First-principles data

| formula | space group | case | functional | remark | energy of formation [eV per atom] |
|---|---|---|---|---|---|
| Na2CdSnTe4 | #82 | - | GAM | - | -0.47 |
| Nb2MoIr | Fm-3m | - | HSE06 | doubtful: it includes the strain energy of another functional's geometry | -0.39 |
| Ga2SSe2 | #44 | - | r2SCAN | - | -0.73 |
| Cu2CrS4 | I-42m | - | r2SCAN+rVV10 | - | -0.50 |
| Zr6AlC | #148 | - | MACE-MPA-0 (machine-learned potential) | - | -0.31 |
| Hf2TiSe3S3 | P1 | - | PET-MAD-S 1.6 (machine-learned potential) | doubtful: it includes the strain energy of another functional's geometry | -1.59 |
| Ca3Pb6BiSb2 | #12 | - | TM | doubtful: it includes the strain energy of another functional's geometry | -0.40 |
| Hf2NbGa | #123 | - | r2SCAN | - | -0.27 |
| CsYSTe | #160 | - | PBEsol | - | -1.63 |
| Ni2Ge3O8 | #12 | - | HSE06 | - | -1.60 |
| YMgB4 | P6/mmm | 1 + 1 superlattice | r2SCAN+SOC | - | -0.37 |
| NbW3CN3 | #187 | - | BEEF-vdW | - | -0.38 |
| MoNbAl2 | #123 | - | RPA@r2SCAN | - | -0.20 |
| CoRuAu2 | #119 | - | HSE06 | - | 0.14 |
| Sc2ZrIn | #123 | - | AM05 | - | -0.27 |
| LaYSbO2 | #107 | - | vdW-DF2 | - | -2.96 |